Calculated properties

r2SCAN+rVV10 run on InAs2Te (P4/mmm), (211) surface (remark: perhaps lowered by a distortion) finished: E_surf = 0.17 J m-2
r2SCAN+rVV10 run on (100)-oriented In₂AsP surface (P4̄m2, #115) finished: E_surf = 0.76 J m-2
DFT-r2SCAN run on (011)-oriented Hf₃TaN₂ surface (Cmcm, #63) finished: E_surf = 2.26 J m-2
DFT-PBEsol run on (100)-oriented CaAuGa surface (Pnma, #62) finished: E_surf = 1.04 J m-2
DFT-r2SCAN run on IrCuB (Fdd2), (110) surface finished: E_surf = 1.82 J m-2
DFT-r2SCAN run on Fe14CoAl (Cmmm), (011) surface finished: E_surf = 2.47 J m-2
DFT-r2SCAN run on (110)-oriented FeB-type ZrGe surface finished: E_surf = 1.49 J m-2
DFT-r2SCAN run on Mg3HfIr4 (Im-3m), (211) surface finished: E_surf = 2.37 J m-2